Task: estimate the optB86b-vdW result for AgTe5 (#63).
Answer: exfoliation energy 34.1 meV Å⁻²

Q: What does r2SCAN+rVV10 give for Tl2GeSe3 (#2)?
A: The compression modulus is 22 GPa.